DFT results

HfNb3C2P2 in P3m1 by MACE-MPA-0 (machine-learned potential) -> frequency of the lowest Γ-point optical mode (negative values denote imaginary frequencies) 91.38 cm⁻¹
Ga3AlBP5 in R3m by PBEsol -> frequency of the lowest Γ-point optical mode (negative values denote imaginary frequencies) 60.18 cm⁻¹
C9H8INO2S in P-1, at 3 GPa by r2SCAN+D3(BJ) -> frequency of the lowest Γ-point optical mode (negative values denote imaginary frequencies) 50.99 cm⁻¹
Sc2S2Se in R-3m by r2SCAN+D3(BJ) -> frequency of the lowest Γ-point optical mode (negative values denote imaginary frequencies) 85.88 cm⁻¹
Ti2InAl in P4/mmm by PBEsol -> frequency of the lowest Γ-point optical mode (negative values denote imaginary frequencies) 116.2 cm⁻¹
BaBi in P6_3/mmc by vdW-DF-C09 -> frequency of the lowest Γ-point optical mode (negative values denote imaginary frequencies) -38.18 cm⁻¹
Sn3SeTe2 in P-3m1, +1% uniaxial strain along [0001], other dimensions held by PBEsol -> frequency of the lowest Γ-point optical mode (negative values denote imaginary frequencies) 20.26 cm⁻¹
C18H8N4O2 in C2/m, at 2 GPa by r2SCAN+D3(BJ) -> frequency of the lowest Γ-point optical mode (negative values denote imaginary frequencies) 65.65 cm⁻¹
MgCdHg2S4 in Pmm2 by PET-OMAD-S (machine-learned potential) -> frequency of the lowest Γ-point optical mode (negative values denote imaginary frequencies) 26.56 cm⁻¹
Ca3Al3Ge2NbO14 in P321 by PBEsol -> frequency of the lowest Γ-point optical mode (negative values denote imaginary frequencies) 48.03 cm⁻¹, mean clamped-ion dielectric constant 3.575, isotropically averaged refractive index n(λ → ∞) 1.891, refractive index difference n_e − n_o 0.086
Mg2Pt5P2 in P4/mmm by PBEsol -> frequency of the lowest Γ-point optical mode (negative values denote imaginary frequencies) 61.50 cm⁻¹
Mg3RuPd2InPb2 in Amm2 by PBEsol -> frequency of the lowest Γ-point optical mode (negative values denote imaginary frequencies) 66.91 cm⁻¹
Co2Pb3 in P-3m1 by PET-OMat-S (machine-learned potential) -> frequency of the lowest Γ-point optical mode (negative values denote imaginary frequencies) 56.68 cm⁻¹
PbZn3Se2Te2 in Pmm2 by PBEsol -> frequency of the lowest Γ-point optical mode (negative values denote imaginary frequencies) 10.51 cm⁻¹
ZnHgSSe in P3m1, -4.5% biaxial strain in the (10-10) plane by MACE-MPA-0+D3(BJ) (machine-learned potential) -> frequency of the lowest Γ-point optical mode (negative values denote imaginary frequencies) 28.19 cm⁻¹
SnSi5C6 in P-4m2 by GFN1-xTB (tight binding) -> frequency of the lowest Γ-point optical mode (negative values denote imaginary frequencies) 109.5 cm⁻¹
ScB4N5 in I-4 by SevenNet-l3i5 (machine-learned potential) -> frequency of the lowest Γ-point optical mode (negative values denote imaginary frequencies) 283.6 cm⁻¹
ZrAg5 in P4/mmm by EAM (force field) -> frequency of the lowest Γ-point optical mode (negative values denote imaginary frequencies) 59.91 cm⁻¹
CdHfN2 in P3m1 by vdW-DF-C09 -> frequency of the lowest Γ-point optical mode (negative values denote imaginary frequencies) 61.81 cm⁻¹
β-tetrathiafulvalene (C6H4S4), at 1 GPa by r2SCAN+D3(BJ) -> frequency of the lowest Γ-point optical mode (negative values denote imaginary frequencies) 29.17 cm⁻¹
NiMn2S4 in C2/m by PET-OMat-S (machine-learned potential) (remark: not the ground state) -> frequency of the lowest Γ-point optical mode (negative values denote imaginary frequencies) 116.2 cm⁻¹
CuRuTa2 in P4/mmm by PET-OMat-S (machine-learned potential) -> frequency of the lowest Γ-point optical mode (negative values denote imaginary frequencies) 39.28 cm⁻¹
BaSrO4 in C2/m by SevenNet-0 (machine-learned potential) -> frequency of the lowest Γ-point optical mode (negative values denote imaginary frequencies) 70.43 cm⁻¹
Rb2Ag2HfS4 in C222 by PBEsol -> frequency of the lowest Γ-point optical mode (negative values denote imaginary frequencies) 29.12 cm⁻¹, mean clamped-ion dielectric constant 4.732, isotropically averaged refractive index n(λ → ∞) 2.175
Co3PtNi2 in P2/m by PBEsol -> frequency of the lowest Γ-point optical mode (negative values denote imaginary frequencies) 102.5 cm⁻¹
Nb2MoNi in Fm-3m by SOGGA11 -> frequency of the lowest Γ-point optical mode (negative values denote imaginary frequencies) 137.2 cm⁻¹
Ca5PdAg4 in P4/mmm by LDA -> frequency of the lowest Γ-point optical mode (negative values denote imaginary frequencies) 46.30 cm⁻¹
Co2Pd3Ni3 in Pmmm by PBEsol -> frequency of the lowest Γ-point optical mode (negative values denote imaginary frequencies) 126.3 cm⁻¹
UNi2P2O10 in P-1 by PBEsol -> frequency of the lowest Γ-point optical mode (negative values denote imaginary frequencies) 74.91 cm⁻¹
Ru4NiSi5 in C2/m by SevenNet-l3i5 (machine-learned potential) -> frequency of the lowest Γ-point optical mode (negative values denote imaginary frequencies) 24.95 cm⁻¹
Ta3Ni in Pm-3n by EAM (force field) -> frequency of the lowest Γ-point optical mode (negative values denote imaginary frequencies) 39.00 cm⁻¹
Ag2AuAl in P4/mmm by PBEsol -> frequency of the lowest Γ-point optical mode (negative values denote imaginary frequencies) 76.39 cm⁻¹